the reaction CH3CH* → CH2CH* + H* on Mo(111) / harmonic transition-state theory on rev-vdW-DF2 (remark: this method missed its lab check on barriers) / log₁₀ of the forward rate constant kf (s⁻¹) at 200 °C: 10.7 / log₁₀ of the forward rate constant kf (s⁻¹) at 300 °C: 10.9 / log₁₀ of the forward rate constant kf (s⁻¹) at 400 °C: 11.1 / log10 of the reverse rate coefficient in s⁻¹ per surface site at 300 °C, for unit coverages of the reacting species: 7.0
amorphous InGaZnO_x (In/Ga/Zn molar ratio 2/1/1), O atom (bonded to 2 In and 1 Ga at 1.86 to 2.14 Å), defect-free, quenched sample 1 / HSE06 on r2SCAN geometries (remark: such values missed their lab check; a learned potential made the glass) / oxygen-17 quadrupolar coupling C_Q: 6.11 MHz